Computed values

4H-SiC(0001), with one OH on each top Si atom, ordered monolayer of the silanetriol C2H8O3Si (O-H* + R-Si(OH)3 → O-Si(OH)2R* + H2O, R = ethyl), 4.88 molecules per nm², 2 per cell by rev-vdW-DF2 (remark: on the hexagonally stacked one of this polytype's two terraces; the silanes aren't cross-linked) => average number of bonds to the surface 1 per molecule, average length of the bonds between the molecule's silicon and surface oxygen 1.65 Å
clean Au(111), ordered monolayer of the alkyne C8H6 (R-C≡CH → RCC* + ½ H2, R = phenyl), 4.58 × 10¹⁴ molecules/cm², 2 per cell by rev-vdW-DF2 (remark: without the herringbone reconstruction) => average number of bonds to the surface 3 per molecule, average length of the bonds between the molecule's carbon and surface gold 2.23 Å
clean Pt(111), ordered monolayer of the phosphonic acid C12H11O3P (R-PO(OH)2 → RPO3H* + ½ H2, R = biphenyl-4-yl), 4.28 × 10¹⁴ molecules/cm², 2 per cell by rev-vdW-DF2 => average number of bonds to the surface 2 per molecule, average length of the bonds between the molecule's oxygen and surface platinum 2.17 Å